Simulation summary

NaPd3O4 (Pm-3n), Pb substituting for Na, 1 in 4 | GGA-PBE | unit-cell edge length a 5.790 Å | ΔV/V (per-atom volumes) 3.291 %